DFT results

single As-for-Rh substitution in the uppermost atomic plane of Rh(100) by RPBE on rescaled rev-vdW-DF2 geometries (remark: the same calculation in rev-vdW-DF2 missed its lab check on pure metals) => E_subst for As replacing Rh, with μ(As) = E(AsH3, gas) − (3/2)E(H2, gas) and μ(Rh) = E(solid Rh) per atom -1.88 eV, ΔE_seg (this site minus the equivalent site at 3.7 Å depth) -1.51 eV
Pt in place of one Si atom 0.6 Å below the Si-terminated hexagonal MoSi2(10-11) surface by rev-vdW-DF2 (remark: this method missed its lab check on pure metals) => E_f(Pt_Si) with respect to solid Pt and Si 0.34 eV, ΔE_seg (this site minus the equivalent site at 4.5 Å depth) -0.92 eV